Mg3Pt2Au in P4/mmm, +0.75% equibiaxial strain in (110); r2SCAN-L; V/N 16.4 Å³ per atom
GeTiO4 in Cc, +1% equibiaxial strain in (100); HSE12; V/N 21.8 Å³ per atom
BaPdP in P-6m2; PET-OMat-S (machine-learned potential); V/N 24.9 Å³ per atom
LiNbO3-type ZnSnO3, +1.5% uniaxial deformation along [1-100]; r2SCAN meta-GGA; V/N 11.3 Å³ per atom
ordered PbSe0.25Te0.75 in Cmmm; DFT-LDA; V/N 31.0 Å³ per atom
Hf2RuRh in Fm-3m; DFT-LDA; V/N 16.3 Å³ per atom
CdEr3N in Pm-3m; HSE06 hybrid DFT (remark: doubtful); V/N 21.8 Å³ per atom
BaAg2PtAu in I4mm; r2SCAN meta-GGA; V/N 23.2 Å³ per atom
ScZnAlO4 in R3m; rigid-ion Morse (force field); V/N 10.7 Å³ per atom
CaCl2-type PtO2; PET-OMAD-S (machine-learned potential); V/N 10.6 Å³ per atom
LiCa2SbO in P4/mmm; MACE-MPA-0 (machine-learned potential); V/N 20.2 Å³ per atom
BaN3Cl in P2_1/m; r2SCAN meta-GGA; V/N 19.4 Å³ per atom